Calculated properties

formula  space group  method  result  experiment
Si₃O₄F₄  P2₁2₁2₁  r²SCAN  volumetric mass density 2.29 g/cc; ΔE vs. competing phases 15 meV atom⁻¹; cohesive energy (E_coh) 5.81 eV per atom  -
RbAl(SO4)2  P-3  r2SCAN+rVV10  volumetric mass density 3.21 g/cc; ΔE vs. competing phases -40 meV atom⁻¹; cohesive energy (E_coh) 4.90 eV per atom  -
CoNi₂Sn₄  C2/m  r²SCAN  volumetric mass density 8.76 g/cc; ΔE vs. competing phases 47 meV atom⁻¹; cohesive energy (E_coh) 3.94 eV per atom; total density of states (TDOS) at E_F 0.50 per eV per atom  -
Cs2AuAs  Cmcm  r2SCAN+rVV10  volumetric mass density 6.31 g/cc; ΔE vs. competing phases -48 meV atom⁻¹; cohesive energy (E_coh) 2.73 eV per atom  -
CuMn₂O₄  C2/m  r²SCAN  volumetric mass density 5.50 g/cc; ΔE vs. competing phases 16 meV atom⁻¹; cohesive energy (E_coh) 4.81 eV per atom; total density of states (TDOS) at E_F 0.28 per eV per atom  CuMn2O4 (Fd-3m): density 5.01 g/cm³
NaLiBa₂F₆  Fm3̄m  r²SCAN  volumetric mass density 5.12 g/cc; ΔE vs. competing phases 44 meV atom⁻¹; cohesive energy (E_coh) 4.90 eV per atom  -
NaCrTcO₄  Cmc2₁  r2SCAN+U  volumetric mass density 5.41 g/cc; ΔE vs. competing phases 75 meV atom⁻¹  -
Sr12(O2)13  P-1  r²SCAN  volumetric mass density 4.33 g/cc; ΔE vs. competing phases 34 meV atom⁻¹; cohesive energy (E_coh) 4.47 eV per atom  -